DFT results

Within transition-state theory on rev-vdW-DF2//r2SCAN+rVV10, acetylacetone (enol) adsorbed on methyl-functionalized amorphous SiO₂ (model of SiOCH) with 2.8 Si-CH₃/nm² and 1.4 OH/nm² (1.45 nm² supercell) (remark: not checked against measurements; one patch of a glass that a learned potential made; the slab may have a lower form) is found to have a Arrhenius activation energy of molecular desorption (250 °C) of 0.68 eV, a log10 of the rate constant of molecular desorption in s⁻¹ (150 °C) of 9.4, a log10 of the rate constant of molecular desorption in s⁻¹ (250 °C) of 11.0, a log10 of the rate constant of molecular desorption in s⁻¹ (350 °C) of 12.0 and a log10 of the rate constant of molecular desorption in s⁻¹ (450 °C) of 12.8. Within r²SCAN, interstitial O at the asymmetric 64° grain boundary (8 -9 1 12)/(3 2 -5 -18) in hcp Ru (site ranked 64 of 159 from the most stable by a learned potential, 0.8 solute atoms per nm²) is found to have a shortest O-Ru distance of 1.93 Å, a Bader charge of the O solute of -0.98 e and a Voronoi volume of the O solute of 10.2 Å³. Within HSE, Cr incorporated on the Hf sublattice (CrHf) in monoclinic hafnium oxide (total magnetization (μB): 2 for q = 0, 3 for q = -1) is found to have a mass-weighted displacement ΔQ between the charge states (0/-1) of 2.17 amu^½ Å and a largest displacement of an atom between the charge states (0/-1) of 0.13 Å. Within r²SCAN, an H on metal at interstitial H (charge -1) in amorphous Ga-Zn-O with Ga:Zn = 1:1 (remark: such values missed their lab check, which had only other elements; a learned potential made the glass; some sites include a lasting rearrangement of the glass; most sites probably have a lower form) is found to have a size of the quadrupole coupling C_Q of ²H (mean over 8 sites) of 0.057 MHz, a size of the quadrupole coupling C_Q of ²H (lowest of 8 sites) of 0.034 MHz, a size of the quadrupole coupling C_Q of ²H (highest of 8 sites) of 0.079 MHz and a scatter (1σ) of the size of the quadrupole coupling C_Q of ²H (over 8 sites) of 0.016 MHz.